DFT results

According to PBEsol, Ge_Al (8-fold site) in Ca₃Ag₂Al₉ in C2/m (substitution level 1/18) has a substitution energy of 0.10 eV.